Q: What does r²SCAN+rVV10 give for the strontium praseodymium selenide SrPr$_{2}$Se$_{4}$ (I$\bar{4}$2d)?
A: The hole mass (in the ab plane) is 0.62 m_e and the hole mass (along c) is 10 m_e.

Q: What does r²SCAN+U+rVV10 give for the cesium cobalt scandium chloride CsCo$_{2}$ScCl$_{8}$ (C2/m)?
A: The hole mass (at 16° from [101]) is 4.8 m_e, the hole mass (along b) is 18 m_e and the hole mass (at 21° from [10−1]) is 23 m_e.

Q: What does r²SCAN+rVV10 give for SbF$_{4}$ (P2$_{1}$/c)?
A: The hole mass (along b) is 3.3 m_e, the hole mass (at 15° from the normal to the ab plane) is 4.7 m_e and the hole mass (at 15° from a) is 11 m_e.

Task: estimate the r²SCAN+rVV10 result for C$_{13}$H$_{13}$FO$_{4}$ (P2$_{1}$).
Answer: hole mass (along b) 30 m_e and hole mass (at 18° from the normal to the bc plane) 35 m_e